Computed values

Calculations on trigonal Sn2S2SeTe [#156] with PBE+D3(BJ) yield an electronic DOS in a window of about ±0.2 eV centered on the Fermi energy of 0.238 states/eV per atom.

Calculations on cubic Ge7C [#215] with PBE yield an electronic DOS in a window of about ±0.2 eV centered on the Fermi energy of 0.092 states/eV per atom.

Calculations on tetragonal Rh2LaGe2 [#139] with PBEsol yield an electronic DOS in a window of about ±0.2 eV centered on the Fermi energy of 0.528 states/eV per atom.

Calculations on 1T-VS2 [P-3m1] (on the lattice of VSe2) with MS2 yield an electronic DOS in a window of about ±0.2 eV centered on the Fermi energy of 0.405 states/eV per atom, an avg. Fermi velocity vF of 1.543 10⁵ m/s, a spin polarisation of the electronic states near the Fermi level of 92.97 % and a maximum local spin moment of 1.135 μ_B.

With revPBE, we obtain for Y2AsTe2S [P-3m1] an electronic DOS in a window of about ±0.2 eV centered on the Fermi energy of 0.845 states/eV per atom.

Calculations on TaNbC [P3m1] with r2SCAN yield an electronic DOS in a window of about ±0.2 eV centered on the Fermi energy of 0.243 states/eV per atom and an avg. Fermi velocity vF of 4.003 10⁵ m/s.

With PBE, we obtain for tetragonal Ag2SrAs2 [#129] (on the lattice of SrPt2As2) (remark: doubtful) an electronic DOS in a window of about ±0.2 eV centered on the Fermi energy of 0.372 states/eV per atom.

With optB88-vdW, we obtain for cubic Cd3Y [#225] (at 3 GPa) an electronic DOS in a window of about ±0.2 eV centered on the Fermi energy of 0.328 states/eV per atom and an avg. Fermi velocity vF of 8.243 10⁵ m/s.

Calculations on monoclinic PdPTe [#8] (-1% uniaxial strain along [100]) with LDA yield an electronic DOS in a window of about ±0.2 eV centered on the Fermi energy of 0.436 states/eV per atom, an avg. Fermi velocity vF of 7.461 10⁵ m/s, a strain energy of 0.397 meV per atom and an applied uniaxial stress (σ > 0 for tension) of -0.584 GPa.

With rSCAN, we obtain for InSb [Pmmn] an electronic DOS in a window of about ±0.2 eV centered on the Fermi energy of 0.406 states/eV per atom and an avg. Fermi velocity vF of 11.27 10⁵ m/s.

Calculations on hexagonal PbAuNd [#186] with WC yield an electronic DOS in a window of about ±0.2 eV centered on the Fermi energy of 5.649 states/eV per atom, a spin polarisation of the electronic states near the Fermi level of 94.68 % and a maximum local spin moment of 3.287 μ_B.

Calculations on MnMoGe2 [P21] (-1% biaxial strain in the (001) plane) with PBE yield an electronic DOS in a window of about ±0.2 eV centered on the Fermi energy of 0.583 states/eV per atom, a spin polarisation of the electronic states near the Fermi level of 2.30 %, a maximum local spin moment of 2.574 μ_B, a strain energy of 2.969 meV per atom and a half-trace of the in-plane stress tensor (compression negative) of -3.068 GPa.